Calculated properties

* Sc6ZrS8 (Fm-3m): BLYP electronic density of states near the Fermi level (within about 0.4 eV) 0.561 states/eV per atom
* cubic La3CSb (Pm-3m, #221), point defect Y_La, 1-in-24 replacement: r2SCAN meta-GGA electronic density of states near the Fermi level (within about 0.4 eV) 0.673 states/eV per atom
* triclinic Zr10Mo10B2C13 (P1, #1), dopant pair: middle: DFT (PBEsol) electronic density of states near the Fermi level (within about 0.4 eV) 0.446 states/eV per atom
* tetragonal ZrCoPt2 (I4/mmm, #139), neutral point defect Zr_Pt, 36 atoms per supercell: SCAN+rVV10 electronic density of states near the Fermi level (within about 0.4 eV) 0.464 states/eV per atom, spin polarisation of the electronic states near the Fermi level -18.43 %, net magnetic moment of the simulation cell (spin only) 13.74 Bohr magnetons, largest atomic spin magnetic moment 1.951 Bohr magnetons
* tetragonal TiCuAl (I4mm, #107): HISS electronic density of states near the Fermi level (within about 0.4 eV) 0.451 states/eV per atom
* Cr2Fe4AlGa (P-4m2): TPSS electronic density of states near the Fermi level (within about 0.4 eV) 1.119 states/eV per atom, spin polarisation of the electronic states near the Fermi level 23.16 %, largest atomic spin magnetic moment 2.285 Bohr magnetons
* rhombohedral Ti2Ni2Zn3 (R-3m, #166): HSE12 electronic density of states near the Fermi level (within about 0.4 eV) 0.310 states/eV per atom
* beta-MoGe2 (I4/mmm), Mn substituting for Ge, 10% Mn: OFR2 electronic density of states near the Fermi level (within about 0.4 eV) 0.336 states/eV per atom, spin polarisation of the electronic states near the Fermi level 29.98 %, net magnetic moment of the simulation cell (spin only) 3.293 Bohr magnetons, largest atomic spin magnetic moment 3.445 Bohr magnetons
* YMnCrSi2 (I-4m2), neutral C interstitial, 25-atom cell: r2SCAN meta-GGA electronic density of states near the Fermi level (within about 0.4 eV) 0.449 states/eV per atom, spin polarisation of the electronic states near the Fermi level 3.60 %, net magnetic moment of the simulation cell (spin only) 3.632 Bohr magnetons, largest atomic spin magnetic moment 3.463 Bohr magnetons
* tetragonal La2Pd2PAsO2 (P4mm, #99), neutral point defect As_P, 32 atoms per supercell: r2SCAN meta-GGA electronic density of states near the Fermi level (within about 0.4 eV) 0.381 states/eV per atom
* hexagonal LaNbSi3 (P6_3/mmc, #194), neutral point defect V_Nb, 30 atoms per supercell: DFT (PBEsol) electronic density of states near the Fermi level (within about 0.4 eV) 0.421 states/eV per atom
* rhombohedral GaB4P5 (R3m, #160), neutral point defect V_B (site 3 of 4), 40 atoms per supercell: HSE06 hybrid DFT electronic density of states near the Fermi level (within about 0.4 eV) 0.132 states/eV per atom
* B2 RhAl (Pm-3m), Zn substituting for Rh, 1 in 32: HSE06 hybrid DFT electronic density of states near the Fermi level (within about 0.4 eV) 0.205 states/eV per atom
* rhombohedral Re3SnS4Te4 (R3m, #160), point defect As_S (next to 3 Re), 1-in-16 replacement: r2SCAN meta-GGA electronic density of states near the Fermi level (within about 0.4 eV) 0.398 states/eV per atom
* Sc4Ru3Pd (P4/mmm), Cu substituting for Pd, 1 in 4: HSE06 hybrid DFT electronic density of states near the Fermi level (within about 0.4 eV) 0.385 states/eV per atom
* trigonal Hf2Zr3N4 (P-3m1, #164): r2SCAN meta-GGA electronic density of states near the Fermi level (within about 0.4 eV) 0.411 states/eV per atom